Calculated properties

HSE predicts that an O vacancy with 2 La in place of 2 Hf beside it near the interface of amorphous HfO2 on amorphous SiO2 (2.7 Å into the amorphous HfO2 from interface 1) (remark: one site in one model; this method missed its lab check) has an isotropic hyperfine coupling constant A_iso of the 17O nucleus with the most spin density, charge state +1 of -80.1 MHz. HSE predicts that substitutional aluminum (Al_In) with additional fluorine near the a-HfO2/a-In2O3 heterointerface (distance from interface 1 into the amorphous In2O3: 3.0 Å) (remark: one site in one model; this method missed its lab check) has an isotropic hyperfine coupling constant A_iso of the 17O nucleus with the most spin density, charge state 0 of -73.7 MHz. HSE predicts that extra O atom at an interstitial site near the amorphous Al2O3/amorphous InGa3Zn2O8 interface (d = 0.2 Å from interface 1 (a-Al2O3 side), Ga_1O_1 neighbour shell at q = +1, Ga_2Zn_1 at q = -2) (remark: one site in one model; this method missed its lab check) has an isotropic hyperfine coupling constant A_iso of the 17O nucleus with the most spin density, charge state +1 of -54.3 MHz.